Computed values

compound	symmetry	theory	V/N [Å^3/atom]
Sr₂Ir₃Ge	R-3m	DFT (PBEsol)	18.6
In₄BAs₅	I-4	r2SCAN meta-GGA	24.7